compound, case, functional, remark, result
planar-constrained hexagonal h-GaN with 16.7% of the cations replaced by Sc, "epitaxially strained to the (0001) plane of the wurtzite phase at +3% biaxial strain, single Ga40Sc8N48 SQS", HSE06 on r2SCAN+rVV10 geometries, this method missed its lab check, calculated band gap (counting any defect levels) 2.87 eV
rock salt GaN with compensating vacancies on 2.08% of the cation sites and compensating vacancies on 2.08% of the N sites, "relaxed lattice, Ga47N47 simulation cell", HSE06 on r2SCAN+rVV10 geometries, this method missed its lab check, calculated band gap (counting any defect levels) 1.81 eV
HfO2 (Pca2₁) doped with Ce at 18.8% of the cation sublattice, "zero external stress, single Hf26Ce6O64 SQS cell, lowest-lying free (unconstrained) switching path found, 32-f.u. cell", HSE06 on r2SCAN+rVV10 geometries, the saddle is unconfirmed, calculated band gap (at the transition state) 3.71 eV
HfO2 (Pca2₁) doped with Si at 6.25% of the cation sublattice, "(001)-oriented film at +1% biaxial strain, single Hf30Si2O64 special quasirandom structure, lowest unconstrained polarization-switching path found for 32 formula units", HSE06 on r2SCAN+rVV10 geometries, the polar phase is strongly distorted, calculated band gap (at the transition state) 6.13 eV
"Sc/Ta-codoped HfO2 in the antipolar Pbca phase, 12.5 cation% Sc and 12.5 cation% Ta", "zero pressure, one Hf24Sc4Ta4O64 SQS", HSE06 on r2SCAN+rVV10 geometries, not checked against measurements, calculated band gap (counting any defect levels) 5.20 eV
perovskite phase of BaTiO3, "(001) film coherently strained to SrMoO3, space group Cm", DD-PBE0 on r2SCAN+rVV10 geometries, not checked against measurements, calculated band gap 3.53 eV
La-doped polar orthorhombic ZrO2 (Pca2₁) with La on 6.25% of cation sites and charge-compensating vacancies on 1.56% of O sites, "(111) film, in-plane biaxial strain +1%, a single quasi-random Zr30La2O63 configuration", HSE06 on r2SCAN+rVV10 geometries, not checked against measurements, calculated band gap (counting any defect levels) 4.92 eV
Ruddlesden-Popper-type Ba3Ti2O7, "(001) film at +2% biaxial strain, space group Fmm2", DFT-LDA, not checked against measurements, calculated band gap 2.31 eV
wurtzite AlN with Zn on 8.33% of the cation sites and Ta on 4.17% of the cation sites, "stress-free, one quasi-random Al42Zn4Ta2N48 cell, uniform polarization reversal through the layered hexagonal structure", HSE06 on r2SCAN+rVV10 geometries, -, calculated band gap (at the transition state) 2.92 eV
Hf0.5Zr0.5O2 (Pca2₁) doped with Ce at 6.25% of the cation sublattice, "polar-phase (001) in-plane lattice, ε∥ = -3%, this phase in its lowest-energy epitaxial orientation, single quasirandom Hf15Zr15Ce2O64 supercell", HSE06 on r2SCAN+rVV10 geometries, not checked against measurements, calculated band gap (counting any defect levels) 4.14 eV
"polar orthorhombic (Pca21) HfO2 with Zr on 50% of the cation sites, with the dopants filling adjacent cation planes in turn, normal to the polar phase's b axis", "stress-free, Hf16Zr16O64 cell, lowest unconstrained path found for polarization reversal in 32 formula units", HSE06 on r2SCAN+rVV10 geometries, -, calculated band gap (at the transition state) 5.74 eV
layered hexagonal (held flat) AlN with Li on 16.7% of the cation sites and V on 16.7% of the cation sites, "stress-free, one quasi-random Al32Li8V8N48 cell", HSE06 on r2SCAN+rVV10 geometries, "this method missed its lab check; a structure wasn't relaxed in its final electronic state; an electronic state is unsure; a structure has almost no gap, so the k-mesh may be too coarse", calculated band gap (counting any defect levels) 0.82 eV
wurtzite-phase Al0.75Sc0.25N in which phosphorus occupies 8.33% of the anion positions, "zero pressure, one Al36Sc12P4N44 SQS", HSE06 on r2SCAN+rVV10 geometries, this method missed its lab check, calculated band gap (counting any defect levels) 2.82 eV
Zn-doped anatase TiO2 with 1 Zn substituting for Ti and 1 oxygen vacancy per 8 formula units, "stress-free Cm structure, most stable atomic arrangement found", DFT (PBEsol), not checked against measurements, calculated band gap 2.35 eV
TiO2 in its rutile form, "(001) layer biaxially strained by +0.5%, P42/mnm space group", DFT-LDA, not checked against measurements, calculated band gap 1.84 eV
Y-doped tetragonal (P42/nmc) ZrO2 with Y on 6.25% of cation sites and compensating vacancies on 1.56% of O sites, "polar-phase (111) in-plane lattice, ε∥ = +3%, this phase in its lowest-energy epitaxial orientation, single quasirandom Zr30Y2O63 supercell", DFT-LDA, "not checked against measurements; the tetragonal cell is distorted, and is tetragonal only on average", calculated band gap (counting any defect levels) 3.90 eV
Er-doped polar orthorhombic HfO2 (Pca2₁) with Er on 6.25% of cation sites and charge-compensating vacancies on 1.56% of O sites, "(111) film, in-plane biaxial strain +2%, a single quasi-random Hf30Er2O63 configuration", HSE06 on r2SCAN+rVV10 geometries, not checked against measurements; 4f levels left out, calculated band gap (counting any defect levels) 5.03 eV
"stack of α-In2Se3-type In2S3 (fourfold side down), α-In2Se3-type In2S3 (fourfold side up) and α-In2Se3-type In2S3 (fourfold side down) (bottom to top) in AbBcA BcAaB AbBcA stacking", "sites labeled bottom to top, uppercase for anions and lowercase for cations", rev-vdW-DF2 with spin-orbit coupling, not checked against measurements, calculated band gap 0.73 eV
Ba-doped polar orthorhombic ZrO2 (Pca2₁) with Ba on 3.12% of cation sites and charge-compensating vacancies on 1.56% of O sites, "(111) film, in-plane biaxial strain 0%, a single quasi-random Zr31BaO63 configuration", HSE06 on r2SCAN+rVV10 geometries, not checked against measurements, calculated band gap (counting any defect levels) 5.29 eV
polar orthorhombic (Pca21) HfO2 with Mg on 6.25% of the cation sites and compensating vacancies on 3.12% of the O sites, "(001) film at +2% biaxial strain, one quasi-random Hf30Mg2O62 cell", r2SCAN+rVV10, not checked against measurements, calculated band gap (counting any defect levels) 4.27 eV
Gd-doped wurtzite AlN with Gd on 33.3% of cation sites, "(0001)-oriented film at -1% epitaxial strain, biaxial, one Al32Gd16N48 special quasirandom structure, uniform switching through the hexagonal layered (h-BN-type) phase", HSE06 on r2SCAN+rVV10 geometries, 4f levels left out, calculated band gap (at the transition state) 2.87 eV
"(La, P) co-doped anatase TiO2 (1 La_Ti + 1 P_Ti in 8 f.u.)", "energetically preferred among sampled configurations, mechanically free, P1 structure", DD-PBE0 on r2SCAN+rVV10 geometries, not checked against measurements; the anatase cell is probably only metastable; the anatase cell is partly reconstructed, calculated band gap 4.16 eV
polar Pca2₁ Hf0.5Zr0.5O2 with cation-site fractions of 12.5% Gd and 12.5% Ta, "zero pressure, one Hf12Zr12Gd4Ta4O64 SQS", DFT-LDA, not checked against measurements; 4f levels left out, calculated band gap (counting any defect levels) 3.56 eV
"defective monoclinic HfO2 (P21/c) containing non-charge-compensated O vacancies, 6.25% of O sites", "relaxed lattice, Hf32O60 simulation cell", HSE06 on r2SCAN+rVV10 geometries, not checked against measurements, calculated band gap (counting any defect levels) 1.58 eV